Calculated properties

[rev-vdW-DF2] pristine (110) facet of Ta, ordered monolayer of the phosphonic acid C7H9O3P (R-PO(OH)2 → RPO3H* + ½ H2, R = benzyl), 4.35 × 10¹⁴ molecules/cm², 2 per cell (remark: not checked against measurements): ΔE_rxn per molecule (vs uncoated surface + gas, negative if favourable) = -3.41 eV, energy change per unit area on reaction of the gas with the uncoated surface (negative if energy is released) = -14.8 eV/nm², bare-surface work function Φ0 = 4.98 eV
[ωB97M-V/C-PCM//B3LYP-D4] V–O bond cleavage in VO(OH)2-OVO(OH)2 (a cluster model of V2O5) by H2O2 in aqueous solution with the reagent's O–O bond left intact, microsolvated by 3 extra waters, 1 mol/L etchant, metal binds the entering ligand first (remark: this method missed its lab check; the change with temperature is unreliable; the metal has fewer neighbors than in many solids, so may react far more easily than its film; the metal may hold too few waters; ωB97M-V's barriers on metals are below measured ones; forms with a further bridge, which can be much lower, were left out): log10 of the Eyring rate constant per bond (s⁻¹) at 80 °C and 1 M etchant = 3.6
[r²SCAN] amorphous In-Zn-O with In:Zn = 1:5, O atom (bonded to 1 In and 3 Zn; 2.54 Å from the defect) at an O vacancy holding one H (charge +1; as H on metal; the missing O was bonded to 1 In and 3 Zn; nearest metals Zn at 2.1 Å, Zn at 2.2 Å, Zn at 2.4 Å, In at 2.4 Å and Zn at 3.1 Å) (remark: such values missed their lab check; a learned potential made the glass): NQCC C_Q for ¹⁷O = -1.61 MHz, η (EFG) = 0.67
[r2SCAN+rVV10] hydroxylated monoclinic HfO2(-111) slab carrying 2.3 bridging and 2.3 terminal OH groups per square nanometer, band of the symmetric C-H stretch of CH2 bonded to C and Si (one mode per cell) at the reacting site after the step O-H* + Si(nPr)Cl3 → O-Si(nPr)Cl2* + HCl, 1.3 nm² surface cell (remark: such values missed their lab check in r2SCAN+rVV10; the product may have lower forms): harmonic vibrational frequency = 2997 cm-1, ν_anh (Morse estimate) = 2866 cm-1, harmonic wavenumber after deuteration (H → D) = 2178 cm-1
[RPBE on r2SCAN+rVV10 geometries] ferroelectric Pca2_1 Hf0.5Zr0.5O2(001) film sandwiched between Ta-terminated TaN(111) electrodes under short-circuit conditions, 8 cation planes thick, ordered alloy, rock-salt TaN strained to fit the film, abrupt single-domain model, polarization counted from cubic fluorite, with 1 O removed for each outermost cation at its top interface, at the bottom electrode (remark: the same calculation in r2SCAN+rVV10 missed its lab check; an electrode reconstructed; includes any change in the interface's bonding): change in the interfacial barrier EC − EF on ferroelectric switching (P away from minus toward the electrode) = -0.86 eV
[LDA] Pca2₁ ZrO2 with 6.25% La on cation sites, compensated by vacancies on 1.56% of O sites, Zr30La2O63 SQS supercell, one configuration, matched to the polar phase's (001) plane at 0% biaxial strain, own lowest-energy orientation (remark: not checked against measurements): pseudocubic short-axis length = 5.041 angstrom, intermediate pseudocubic lattice parameter = 5.077 angstrom, longest pseudocubic axis = 5.239 angstrom
[HSE06] a Ga dangling bond (backed by three As) with added Cl near the interface of HfO2 on GaAs(110), 0.9 Å into the GaAs from interface 2, the lower (110) face of GaAs against HfO2 (remark: one site in one model; the site was built around H, so may be tight; a lower structure may be missing; the passivant also bonds to other atoms; not checked against measurements): reaction energy ΔE of passivation by atom exchange with Cl2 molecules, for a Fermi level in the middle of the GaAs band gap (ΔE < 0 if exothermic) = -1.80 eV, defect passivation reaction energy from HCl evolving 1/2 H2, exothermic negative, EF at midgap of GaAs = -0.82 eV
[LAK on r2SCAN geometries] amorphous In-Ga-Zn oxide (In:Ga:Zn = 1:3:2), O atom (bonded to 3 Ga; 3.14 Å from the defect) at an O vacancy (charge 0; the missing O was bonded to 2 Ga and 1 Zn; nearest metals Ga at 1.7 Å, Ga at 1.7 Å, Zn at 2.8 Å, Ga at 3.2 Å and Ga at 3.3 Å) (remark: such values missed their lab check; a learned potential made the glass): NQCC C_Q for ¹⁷O = 4.63 MHz